Simulation summary

Formula; Symmetry; Theory; Density [g/cm³]; Energy above competing phases [meV/atom]; Cohesive energy [eV/atom]
Zn₂BeO₃; Imm2; r2SCAN+rVV10; 5.29; 60; 4.69
SrSn₂O₃; Pnma; r2SCAN+rVV10; 5.28; 136; 4.91